DFT results

A surface Ti atom (bonded to 5 N, and to Cl of the adsorbate; level with the adsorbate-free surface's top heavy atom; one of 4 alike) beside intact adsorbed ZrCl4 on bare TiN(100) (coverage 0.86 per nm²) was studied in PBEsol ΔSCF on r2SCAN+rVV10 geometries (remark: its lab check passed, but had no case like this), where its ΔBE(Ti 2p3/2) vs. the substrate peak equals 0.07 eV.